First-principles data

KSbP2S6 [P2_1] by r2SCAN => CBM effective mass 3.50 mₑ
Mg2SnS4 [P4_122] by r2SCAN+SOC => VB spin splitting 0.00 meV, SOC-induced conduction-band spin splitting 3 meV
Ta3Ga [I-4] by r2SCAN => ε″ (interband, 0.5 eV) 76, ε″ (interband, 0.75 eV) 52, ε″ (interband, 1 eV) 42, ε″ (interband, 1.25 eV) 35, ε″ (interband, 1.5 eV) 30, ε″ (interband, 2 eV) 23
C13H13NO2 [P-1] by r2SCAN+rVV10 => energy above the convex hull 157 meV/atom, cohesive energy 5.05 eV per atom, theoretical density 1.44 g/cm^3
Rb2AgRhF6 [Fm-3m] by r2SCAN shifted to the HSE06 gap => refractive index in the long-wavelength limit 1.69, ε∞ 2.87, optical constant n at 589 nm 1.74, reciprocal dispersive power 22, threshold energy for direct absorption of 1 per micrometer 4.60 eV, theoretical blueshift of the absorption onset from the bandgap 0.79 eV
AgHf4S8 [R-3m] by r2SCAN => unscreened Drude plasma energy 2.26 eV, smallest principal value of unscreened ħω_p 0.77 eV, energy of the lowest-lying plasmon 1.01 eV, transparency window width above the plasmon energy 1.24 eV, total solar absorptance of an opaque surface 73 %, luminous transmittance T_lum for a 10 nm thin film 70 %
NbNi2Zn3 [P4/mmm] by r2SCAN => bulk elastic modulus 165 GPa
Rb3ThU2O9 [P3m1] by HSE06 => theoretical energy gap 2.9 eV
SrIrZnGa [R3m] by r2SCAN => unscreened Drude plasma energy 4.84 eV, smallest principal value of unscreened ħω_p 2.35 eV, energy of the lowest-lying plasmon 12.29 eV, plasmonic quality factor −ε1/ε2 at 633 nm 0.76, total solar absorptance of an opaque surface 42 %, luminous transmittance T_lum for a 10 nm thin film 39 %
In5Sn [R32] by r2SCAN => occupation n_5s per In atom 1.3, band center ε_5s − EF of occupied In states -4.43 eV, occupation n_5p per In atom 1.7, band center ε_5p − EF of occupied In states -3.73 eV, occupation n_5s per Sn atom 1.6, band center ε_5s − EF of occupied Sn states -6.42 eV
KIn2Sn2Br7 [Imm2] by HSE06 => theoretical energy gap 2.0 eV
RbCeCoSe3 [Cmcm] by HSE06 => theoretical lowest direct bandgap 1.53 eV